First-principles data

* sodium silver antimonide NaAgSb (space group F-43m, cubic): r²SCAN ratio of the second-greatest to the greatest of the three principal plasma energies 1, redness a* less yellowness b* -12
* barium niobium oxide BaNb₂O₅ (space group I-4m2, tetragonal): r²SCAN ratio of the second-greatest to the greatest of the three principal plasma energies 1, mean ε2 of the transitions between bands from 800 to 2500 nm 2.1, mean absorption of a small sphere in water from 700 to 1350 nm 24.8 μm² per μm³, mean absorption of a small sphere in water from 400 to 700 nm 18.7 μm² per μm³
* scandium titanium nitride Sc₃Ti₂N₅ (space group I4/mmm, tetragonal): r²SCAN ratio of the second-greatest to the greatest of the three principal plasma energies 1, mean ε2 of the transitions between bands from 800 to 2500 nm 4.5, mean absorption of a small sphere in water from 700 to 1350 nm 26.0 μm² per μm³, mean absorption of a small sphere in water from 400 to 700 nm 11.3 μm² per μm³
* Cu₃Te₂Se (space group Pmmn, orthorhombic): r2SCAN+rVV10 ratio of the second-greatest to the greatest of the three principal plasma energies 0.72
* Li6NiZn2Ge3 (space group Imm2): r²SCAN ratio of the second-greatest to the greatest of the three principal plasma energies 0.96
* YBCl (space group Cmcm, orthorhombic): r2SCAN+rVV10 ratio of the second-greatest to the greatest of the three principal plasma energies 0.48
* B2 MgTl (space group Pm-3m, cubic): r2SCAN+rVV10 ratio of the second-greatest to the greatest of the three principal plasma energies 1
* SrCa₃Pt intermetallic (space group Pm-3m, cubic): r²SCAN ratio of the second-greatest to the greatest of the three principal plasma energies 1, mean ε2 of the transitions between bands from 800 to 2500 nm 29.4, mean absorption of a small sphere in water from 700 to 1350 nm 7.2 μm² per μm³, mean absorption of a small sphere in water from 400 to 700 nm 52.6 μm² per μm³